Task: estimate the optPBE-vdW result for FeMg6Ge2 (P-62m).
Answer: density of states within about 0.2 eV of the Fermi energy 0.480 states/eV per atom, near-EF spin polarization -18.63 % and largest local magnetic moment (spin contribution) 1.935 μB